Calculated properties

r²SCAN on HSE06 geometries gives a phosphorus atom occupying a silicon lattice site adjacent to a phosphorus atom occupying a carbon lattice site in 4H-silicon carbide (4H polytype, charge +1, spin 1/2, on the hexagonal site of C and the quasi-cubic site of Si, about Cs symmetry, nucleus: P with 3 C at 1.79 to 1.80 Å and 1 P at 2.20 Å, part of the defect and with the most spin) (remark: this charge is never the stable one; the isotropic part lacks core polarization) an isotropic hfcc a(³¹P) of 153 MHz and a b(³¹P) (A∥ = a + 2b) of 90.2 MHz.
HSE predicts that a phosphorus monovacancy adjacent to a tellurium atom occupying a phosphorus lattice site in gallium phosphide (charge +1, spin 1/2, about C1 symmetry, nucleus: P with 4 Ga at 2.35 to 2.38 Å, 2.38 Å from the atom with the most spin) (remark: this charge is never the stable one; the isotropic part lacks core polarization) has an isotropic hfcc a(³¹P) of 88.0 MHz and a b(³¹P) (A∥ = a + 2b) of 14.5 MHz.
r²SCAN on HSE06 geometries predicts that a zirconium atom occupying a silicon lattice site adjacent to a phosphorus atom occupying a silicon lattice site in alpha-quartz silica (charge 0, spin 1/2, about C1 symmetry, nucleus: P with 4 O at 1.58 to 1.73 Å, part of the defect and with the most spin) (remark: this charge is never the stable one; the isotropic part lacks core polarization) has an isotropic hfcc a(³¹P) of 3326 MHz and a b(³¹P) (A∥ = a + 2b) of 147 MHz.
DD-PBE0 on HSE06 geometries gives an indium antisite on the phosphorus site in indium phosphide (charge -1, spin 1/2, about Cs symmetry, nucleus: P with 4 In at 2.56 to 2.57 Å, 4.26 Å from the atom with the most spin, mean of 2 alike) (remark: the isotropic part lacks core polarization) an isotropic hfcc a(³¹P) of 77.7 MHz and a b(³¹P) (A∥ = a + 2b) of 20.3 MHz.
r²SCAN on HSE06 geometries predicts that a phosphorus atom occupying an oxygen lattice site in bixbyite indium oxide (charge +2, spin 1/2, about C1 symmetry, nucleus: P with 1 O at 1.61 Å and 3 In at 2.36 to 2.74 Å, part of the defect and with the most spin) (remark: this charge is never the stable one; the isotropic part lacks core polarization) has an isotropic hfcc a(³¹P) of 213 MHz and a b(³¹P) (A∥ = a + 2b) of 217 MHz.
PBEsol on HSE06 geometries predicts that a phosphorus atom occupying a silicon lattice site adjacent to a carbon atom occupying a nitrogen lattice site in sinoite (disilicon dinitride oxide) (charge +1, spin 1/2, about C1 symmetry, nucleus: P with 1 O at 1.56 Å, 2 N at 1.63 to 1.65 Å and 1 C at 1.73 Å, part of the defect, 1.73 Å from the atom with the most spin) (remark: the isotropic part lacks core polarization; in a test radical the isotropic part was over 25% off the all-electron value) has an isotropic hfcc a(³¹P) of -66.6 MHz and a b(³¹P) (A∥ = a + 2b) of 3.70 MHz.